According to PBE, ordered Cs0.5Na0.5Au(110) surface [P4/mmm, #123] (8.3 Å thick layer) has a work function of 2.92 eV.